MS-B86bl run on Al3AuNi4 [#123] finished: density of states within about 0.2 eV of the Fermi level = 0.551 states/eV per atom
r2SCAN+SOC run on Pb4Ni3Pt2 [#156], -0.75% equibiaxial strain in (0001) finished: density of states within about 0.2 eV of the Fermi level = 0.505 states/eV per atom, energy relative to the unstrained cell = 1.407 meV/atom, mean in-plane stress, positive in tension = -1.607 GPa
OFR2 run on CuNb6AsP [#174] finished: density of states within about 0.2 eV of the Fermi level = 0.893 states/eV per atom
r2SCAN meta-GGA run on alpha-PdTi, [001] axis strained uniaxially by +1% finished: density of states within about 0.2 eV of the Fermi level = 1.019 states/eV per atom, mean Fermi velocity = 3.275 10⁵ m/s, energy relative to the unstrained cell = 0.720 meV/atom, uniaxial stress, positive in tension = 1.738 GPa
LDA+SOC run on CuPt4Co3 [#123] finished: density of states within about 0.2 eV of the Fermi level = 1.104 states/eV per atom, largest spin moment on one atom = 1.763 μB, largest orbital moment on one atom, in size = 0.092 μB
r2SCAN meta-GGA run on HgIrBa2N [#123] finished: density of states within about 0.2 eV of the Fermi level = 0.473 states/eV per atom
HSE06 hybrid DFT run on MgY3Al2 [P4/mmm] finished: density of states within about 0.2 eV of the Fermi level = 0.434 states/eV per atom, shear modulus (Hill average) = 40.57 GPa, Young's modulus (Hill average) = 98.77 GPa, elastic constant C11 = 84.71 GPa, elastic constant C12 = 42.59 GPa, elastic constant C13 = 46.47 GPa
r2SCAN meta-GGA run on Ag3Mo5 [#35] finished: density of states within about 0.2 eV of the Fermi level = 0.674 states/eV per atom
DFT (PBEsol) run on elemental iron (Fe) [#225], [111] axis strained uniaxially by +0.5% finished: density of states within about 0.2 eV of the Fermi level = 1.639 states/eV per atom, mean Fermi velocity = 3.757 10⁵ m/s, spin polarisation near the Fermi level = -8.79 %, energy relative to the unstrained cell = 0.391 meV/atom, uniaxial stress, positive in tension = 2.973 GPa
DFT-LDA run on YGe3 [#63], +1% equibiaxial strain in (100) finished: density of states within about 0.2 eV of the Fermi level = 0.330 states/eV per atom
DFT (PBEsol) run on Sn3AgAu4Sr2 [#115], (001) biaxial strain, ε∥ = +2%, ε⊥ = 0 finished: density of states within about 0.2 eV of the Fermi level = 0.370 states/eV per atom, energy relative to the unstrained cell = 8.542 meV/atom, mean in-plane stress, positive in tension = 2.712 GPa
DFT (PBEsol) run on inverse perovskite InSc3N, under 1.5 GPa pressure finished: density of states within about 0.2 eV of the Fermi level = 0.453 states/eV per atom